First-principles data

crystal, symmetry, case, functional, remark, γ_surf [J m⁻²]
Li2UBr6(010), C2/m, 11.7 Å slab, PET-OMat-S+D3(BJ) (machine-learned potential), -, 0.16
Y2ScAg(110), P4/mmm, 9.9 Å slab, PBEsol, -, 1.03
Sc4CNO2(100), I4/mmm, 9.0 Å slab, vdW-DF-C09, doubtful: it includes the strain energy of another functional's geometry, 1.53
SrPd2Sb, Pnma, "(100) surface, 11.6 Å film", PET-OMat-S (machine-learned potential), -, 0.79
ZrPt2Si2(100), P4/nmm, 5.8 Å slab, r2SCAN, -, 1.85
Ca2MgWN4(110), Pmn2_1, 9.5 Å slab, r2SCAN, -, 0.85
SrAu2Cu, R-3m, "(11-20) surface, 11.1 Å film", HISS, doubtful: it includes the strain energy of another functional's geometry, 0.79
Sc4Co2Au(0001), R-3m, 14.2 Å slab, PBEsol, -, 1.26
Cd2Hg2STe3, R3m, "(11-20) surface, 6.7 Å film", r2SCAN, -, 0.21
NbW3Mo2(110), P4/mmm, 8.9 Å slab, SG4, doubtful: it includes the strain energy of another functional's geometry, 3.34
SnGe4S2Te3, R3m, "(11-20) surface, 8.1 Å film", PET-OMAD-S (machine-learned potential), -, 0.26
AgCl, P42/mnm, "(100) surface, 14.1 Å film", LDA, -, -0.02
Na4BaAs2(10-11), R-3m, 12.8 Å slab, PBEsol, -, 0.41
Ti2Co(100), I4/mcm, 11.6 Å slab, MEAM (force field), -, 2.36
Fe5As(010), Cmmm, 17.8 Å slab, BEEF-vdW, doubtful: it includes the strain energy of another functional's geometry, 2.70
Hf4GaAsN2(11-20), P-6m2, 4.9 Å slab, PET-OMAD-S (machine-learned potential), -, 1.81